Calculated properties

Zn3BeTe4 (space group P-43m) was studied in r²SCAN, where its theoretical min. direct gap equals 2.30 eV.
Within r²SCAN, olivine LiFePO4 is found to have a theoretical min. direct gap of 1.36 eV.